Q: What does r2SCAN meta-GGA give for rhombohedral Co3Cu3C2 [R32] (remark: doubtful: it includes the strain energy of another functional's geometry)?
A: The formation energy is 0.35 eV per atom.

Task: estimate the TM result for tetragonal WCo3Al2 [P4/mmm].
Answer: formation energy -0.38 eV per atom

Q: What does r2SCAN meta-GGA give for orthorhombic K2Au2HfTe4 [C222]?
A: The formation energy is -0.76 eV per atom.

Task: estimate the PET-OMAD-S (machine-learned potential) result for Pt5Zn [P4/mmm].
Answer: formation energy -0.18 eV per atom

Q: What does r2SCAN meta-GGA give for rhombohedral SrAl2As2 [R-3m]?
A: The formation energy is -0.82 eV per atom.

Q: What does HSE06 hybrid DFT give for orthorhombic Sr4Hg3Ga [Pmm2]?
A: The formation energy is -0.47 eV per atom.

Task: estimate the r2SCAN+D3(BJ) result for monoclinic C4H10F4PbS2 [P21/c].
Answer: formation energy -0.67 eV per atom

Q: What does PET-MAD-S 1.6 (machine-learned potential) give for HfS2 [Pa-3] (remark: doubtful: it includes the strain energy of another functional's geometry)?
A: The formation energy is -1.58 eV per atom.

Q: What does DFT (PBEsol) give for hexagonal Zr3IrCoNiAl3 [P-62c]?
A: The formation energy is -0.74 eV per atom.

Task: estimate the DFT (PBEsol) result for cubic CdAl7 [Fm-3m].
Answer: formation energy 0.07 eV per atom

Task: estimate the rVV10 result for monoclinic SnWSe4 [P2/m].
Answer: formation energy -0.25 eV per atom

Task: estimate the HSE06 hybrid DFT result for MgP2O6 [P-31m].
Answer: formation energy -2.37 eV per atom